First-principles data

- (0001) surface of β-Si$_3$N$_4$ with 6.0 F/nm² and 6.0 NH/nm², surface F atom (bonded to Zr of the adsorbate; accepting 3 H bonds from N; 0.4 Å above the adsorbate-free surface's top heavy atom) beside reacted Zr(NMe2)4 (split into C6H18FN3Zr (with F from the slab, with no bond to the surface) and C2H6N (on Si)), adsorption density 0.67 nm⁻²: r2SCAN+rVV10 (remark: other products may be lower) length of the F-Zr bond to the adsorbed species 1.99 Å, shortest H···acceptor distance among hydrogen bonds accepted from N 2.06 Å